Formula & Space group & System & Method & E_surf [J/m²] \\
\hline
orthorhombic NbZr₂Hf₂N₅ (010) surface & Imm2 & t_film = 9.0 Å & PET-OMAD-S (machine-learned potential) & 1.33 \\